defect complex of Al_In and H near the interface of amorphous HfO2 on amorphous In3GaZn2O8, 3.3 Å deep in a-In3GaZn2O8, measured from interface 1
functional: TASK
remark: one site in one model; one charge is only metastable; the glass itself may hold the carrier; includes a wider rearrangement of the stack; its depth differs with its charge; the same calculation in HSE06 missed its lab check
E(+3/+1) − E_V, with E_V of amorphous In3GaZn2O8: -0.53 eV

H_i near the a-Al2O3/a-In3GaZn2O8 interface, site in a-Al2O3 at 0.2 Å from interface no. 2, bound to 1 O in the +1 state and to 1 Ga in the -1 state
functional: HISS
remark: one site in one model; one charge is only metastable; the H stays a proton, with its electrons on the stack's own atoms; its depth differs with its charge; the same calculation in HSE06 missed its lab check
E(+1/0) − E_V, with E_V of amorphous In3GaZn2O8: 5.27 eV